Simulation summary

ωB97X-D3(BJ) gives gaseous LuBr2⁺ (singlet, cation of: lutetium dibromide) a centre-to-ligand Lu–Br distance of 2.441 Å and an angle between two Lu–Br bonds of 116 °.